Computed values

1. Ag2HgI4 (I-4): r2SCAN+rVV10 shifted to the HSE06 gap calculated absorption onset energy minus bandgap 0.03 eV, energy at which direct absorption first reaches 10 per micrometre 2.95 eV, 589 nm absorption coefficient due to k-conserving transitions 0.00 per μm, maximum theoretical PV efficiency for a 0.5-micrometer-thick absorber (direct absorption only) 17.4 %
2. NaK2GeF8 (P-1, #2): DFT-r2SCAN E_form -2.7 eV per atom
3. AgNa5P2 (P63/mmc, #194): r2SCAN shifted to the HSE06 gap n(E ⊥ c) at 589 nm 2.78, c-axis refractive index at 589 nm 4.10
4. SnMnNa2I6 (R3, #146): r2SCAN+U+rVV10 total magnetic moment per atom 0.0 Bohr magnetons per atom
5. CaAuGaAl (C2/m): DFT-r2SCAN optical absorption per unit volume of a small spherical particle in water between 400 and 700 nm 13 μm²/μm³, optical absorption per unit volume of a small spherical particle in water between 700 and 1350 nm 6.2 μm²/μm³
6. InZnMgY (F-43m, #216): DFT-r2SCAN bulk modulus 59 GPa
7. AlNiAg2F7 (Imma, #74): r2SCAN+U electron density-of-states effective mass 0.56 m_0, Nc at 300 K 1.1e+19 cm⁻³, energy of the next same-spin conduction band above the lowest conduction band 1.91 eV, hole effective mass 21 m_0, valence band DOS mass 16 m_0, effective density of states for holes at T = 300 K 1.6e+21 cm⁻³
8. PdMoZrHf (F-43m, #216): DFT-r2SCAN g(EF) 0.42 per eV per atom